Simulation summary

Calculations on a BaSr₅O₆(010) slab in No. 12 (film 11.0 angstroms in thickness) with rigid-ion Morse (force field) yield a specific surface energy of 1.13 J/m².
With PET-MAD-S 1.6 (machine-learned potential), we obtain for a Mg₃Au₂In(110) slab in No. 26 (film 11.9 angstroms in thickness) a specific surface energy of 1.03 J/m².
Calculations on a Mn₅FeCo₆(010) slab in No. 65 (film 6.0 angstroms in thickness) with DFT (r2SCAN) yield a specific surface energy of 2.38 J/m².
Calculations on a LaNi₂BiAs(100) slab in No. 129 (film 6.6 angstroms in thickness) with DFT (LDA) (remark: doubtful: it includes the strain energy of another functional's geometry) yield a specific surface energy of 1.19 J/m².